DFT results

Task: estimate the DFT-PBEsol result for In$_{2}$TeS (Ima2) (under biaxial strain of -1.2% in the (001) plane).
Answer: average volume per atom 27.3 Å3/atom

Task: estimate the DFT (LDA) result for a two-dimensional crystal of iridium oxide (IrO$_{2}$).
Answer: formation enthalpy -0.83 eV/atom

Q: What does DFT-PBE give for TaBGe$_{2}$ (R3m) (in the unit cell of VBGe$_{2}$)?
A: The near-Fermi-level density of states (DOS, window half-width ≈ 0.2 eV) is 0.479 states/eV per atom and the average band velocity magnitude at E$_{F}$ is 5.728 10⁵ m/s.

Q: What does PET-OMAD-S (machine-learned potential) give for cubic BaSnO$_{3}$ (Pm$\bar{3}$m) (remark: without LO-TO splitting)?
A: The top zone-centre optical mode is 607 cm⁻¹.
As measured, BaSnO3 (Pm-3m) has a highest zone-centre phonon of 723 cm⁻¹ (cubic perovskite, single crystal, LO3 mode, flux-grown, far-IR spectroscopy).

Task: estimate the MACE-MPA-0 (machine-learned potential) result for Ga5PSb4 (Imm2).
Answer: formation enthalpy -0.19 eV/atom

Q: What does revPBE give for TiPtSi (F-43m)?
A: The computed E$_{g}$ is 0.89 eV.

Q: What does rev-vdW-DF2 give for SiTeI$_{2}$ (C2/m) (remark: doubtful)?
A: The unit cell dimension a is 15.59 Å and the unit-cell parameter c is 10.53 Å.

Task: estimate the DFT-PBE result for In$_{2}$NAs (R3m) (remark: without LO-TO splitting).
Answer: top zone-centre optical mode 455 cm⁻¹

Task: estimate the DFT (LDA) result for trigonal ordered WS₀.₅Se₀.₅Te (P3m1) (-1.5% biaxial strain in the (0001) plane).
Answer: electron effective mass 0.47 m0

Task: estimate the SevenNet-l3i5 (machine-learned potential) result for sodium silver sulfide (Na$_{3}$AgS$_{2}$) (Ibam) (under biaxial strain of +1% in the (001) plane, other dimensions fixed).
Answer: ΔE vs. the undeformed cell 0.921 meV per atom and mean in-plane stress σ$_{∥}$ (positive = tensile) 0.608 GPa

Q: What does SevenNet-0+D3(BJ) (machine-learned potential) give for Cd$_{3}$In$_{2}$GeO$_{8}$ (Cm) (under biaxial strain of -1.5% in the (001) plane)?
A: The average volume per atom is 13.8 Å3/atom.

Q: What does DFT-PBEsol give for MgGeN2 (R-3m) (on the lattice of MgSnN2)?
A: The c$_{33}$ is 263.4 GPa, the c$_{44}$ is 71.70 GPa, the Hill-averaged Poisson ratio is 0.207, the polycrystalline longitudinal sound velocity is 5.958 km s⁻¹, the transverse sound velocity v$_{t}$ of the polycrystalline aggregate is 3.620 km s⁻¹ and the Debye temperature Θ$_{D}$ from the average sound velocity is 531.9 K.

Task: estimate the DFT (LDA) result for scandium indium aluminum oxide (Sc$_{2}$InAlO$_{6}$) (R3) (under biaxial strain of -1% in the (0001) plane).
Answer: hole effective mass (harmonic mean over directions) 1.513 m0

Q: What does DFT-PBE give for strontium lead hafnium oxide (SrPbHf$_{2}$O$_{6}$) (P4/mmm)?
A: The average volume per atom is 14.4 Å3/atom.

Task: estimate the DFT-PBEsol result for Sn3SeTe2 (P-3m1) (at 8 GPa) (remark: without LO-TO splitting).
Answer: top zone-centre optical mode 167 cm⁻¹

Q: What does DFT-r2SCAN give for RbCuFeO2 (C2/m)?
A: The total magnetic moment per atom is 0.00 μB/atom.